Calculations on the recoil ejection of Hf from the surface of hydroxylated monoclinic-HfO₂(001) slab with 7.6 nm⁻² bridging OH (T = 0 K, cell area A = 1.06 nm², outward recoil ⊥ surface, Hf bound to 6 substrate O atoms, height −1.70 Å relative to the topmost atom) with DFT-r2SCAN (remark: not checked against measurements) yield an E_removal (neutral Hf to infinite separation, unrelaxed) of 24.68 eV.